DFT results

At the PET-OMat-S (machine-learned potential) level, ordered YTiGe0.5Si0.5 [P4mm] shows a shear modulus (Hill average) of 46.45 GPa, a Young's modulus (Hill average) of 117.4 GPa, an elastic constant C11 of 133.1 GPa, an elastic constant C12 of 78.72 GPa, an elastic constant C13 of 47.10 GPa and an elastic constant C33 of 137.4 GPa.

At the r²SCAN level, Ga2AlAs3 (gallium aluminum arsenide) [C222] shows a hole mass (harmonic mean over directions) of 0.172 m_e.

At the PET-OMat-S (machine-learned potential) level, Y2Ni2Si [Immm] shows a lowest optical phonon at the zone centre (negative if imaginary) of 126.3 cm⁻¹.

At the BEEF-vdW level, STe5Ti3 [P3m1] shows a density of states within about 0.2 eV of the Fermi level of 0.513 states/eV per atom.